Calculated properties

| crystal | case | method | remark | result |
|---|---|---|---|---|
| Ir(100): cyclo[CH2CH2CH2CH2CH2CH2]* → cyclo[CH2CH2CH2CH2CH2CH]* + H* | - | r2SCAN+rVV10//rev-vdW-DF2 | not checked against measurements | reaction energy for separately adsorbed reactants and products -0.49 eV |
| ZrO2 (amorphous) | reaction Zr-O + CH3OH → Zr-OCH3 + H-O of one molecule with one Zr-O bond, lowest found in a search over such bonds | rev-vdW-DF2 on r2SCAN+rVV10 geometries | the same calculation in r2SCAN+rVV10 missed its lab check on reaction energies; a learned potential made the glass; the search is unsure in glasses with a metal; the attacked bond doesn't fully break | reaction energy relative to the gas-phase molecule and the pristine glass (negative = exothermic) -0.15 eV |
| dissociation of adsorbed CH3OH into adsorbed CH2OH and H on Rh(111) at an EtCp precoverage of 1.9 nm⁻² | 1.57 nm² cell | optB88-vdW//rev-vdW-DF2 | not checked against measurements | reaction energy for separately adsorbed reactants and products 0.08 eV |
| (0001) face of beta-Si3N4 carrying 6.0 NH2 and 6.0 NH groups per square nanometer | etch step (*N)2(*NH)Zr(NH2) + HF(g) + H2O(g) → (*N)2(*NH)ZrF + H2O(g) + NH3(g) (HF replacing NH2, with H2O as the proton's relay; Zr in place of the reacting Si atom; the site also has a dative bond to *NH), 1.50 nm² cell | rev-vdW-DF2//r2SCAN+rVV10 | not checked against measurements | net energy change from isolated reactants to isolated products -1.38 eV; ΔE_rxn from isolated reactants to adsorbed products (before desorption) -2.31 eV; total desorption energy of the two gaseous products 0.93 eV |
| reaction Al(CH3CH(CH2)CH3)(dmap)* → Al(CH3CH(CH2)CH3)* + dmap* on Al-terminated Ni2Al3(10-11) | dmap: 1-dimethylamino-2-propoxide | optB88-vdW//rev-vdW-DF2 | this method puts whole depositions too far uphill | reaction energy for separately adsorbed reactants and products -0.13 eV |
| reaction Al(CH3CH(CH2)CH3)2(iPr-amd)* → Al(CH3CH(CH2)CH3)(iPr-amd)* + CH3CH(CH2)CH3* on Al-terminated NiAl(100) | iPr-amd: N,N'-diisopropylacetamidinate | r2SCAN+rVV10//rev-vdW-DF2 | this method puts whole depositions too far uphill | reaction energy for separately adsorbed reactants and products -1.32 eV |
| amorphous SiO2 (OH/Si = 1/6, modeled as Si36O75H6) | reaction Si-OH + CH3OH → Si-OCH3 + H2O of one molecule with one Si-OH bond, at one 1.62 Å bond picked for a low product, with the attacked Si bonded to 4 O, and the leaving O to 1 H and 1 Si at an angle of 115° to the bond | r2SCAN on r2SCAN+rVV10 geometries | the same calculation in r2SCAN+rVV10 missed its lab check on reaction energies; the glass is a bond-switching model | E(reacted glass) + E(gas-phase by-product) − E(pristine glass) − E(gas-phase reactant) 0.00 eV |
| Si0.5Ge0.5(100)-(2×1), with one Cl on each dimer atom | etch step (*Si)2SiCl2 + Cl(g) → (*Si)SiCl3 + *Si• (Cl• breaking the Si-Si back bond; once the site has reacted with 1 Cl2), at a site where one Si atom starts bonded to Cl at 2.04, Cl at 2.06, Si at 2.33, Si at 2.34 Å, 1.22 nm² cell | HSE06-D3(BJ)//r2SCAN+rVV10 | not checked against measurements; includes the strain of a crowded layer; one random arrangement of the alloy; the path was followed in a higher electronic state; without the halogen atom's spin-orbit coupling | reaction energy with the separated reactants as the zero of energy -2.21 eV |
| organosilicate glass (SiCOH) with CH2 as a quarter of its bridges (modelled as Si32C16O48H32) | reaction Si-C + H2S → Si-SH + H-C of one molecule with one Si-C bond, mean over 3 typical bonds | r2SCAN+rVV10 | this method missed its lab check on reaction energies; the glass is a bond-switching model | reaction energy relative to the gas-phase molecule and the pristine glass (negative = exothermic) 0.53 eV |
| CH3CH(CH)N(ads) → CH3C(CH)N(ads) + H(ads) on CoSi2(110) with mixed Co/Si termination | - | RPBE//rev-vdW-DF2 | not checked against measurements | reaction energy for separately adsorbed reactants and products -0.01 eV |
| the reaction CO* → C* + O* on Al/Co-terminated CoAl(110) precovered with 6.6 O per nm² | 0.91 nm² cell | RPBE//rev-vdW-DF2 | not checked against measurements; the program warned about an electronic state | reaction energy for separately adsorbed reactants and products 0.39 eV |
| N2O(ads) → NO(ads) + N(ads) on acetylacetonate-covered Mo(110) (2.3 ligands/nm²) | 1.75 nm² cell, acac: acetylacetonate | optB88-vdW//rev-vdW-DF2 | not checked against measurements; the layer rearranges into a higher form than its reference, and a lower one may exist; an adsorbed state may be short-lived; it may split as it lands; the layer has a lower arrangement that the search missed | reaction energy for separately adsorbed reactants and products -1.77 eV |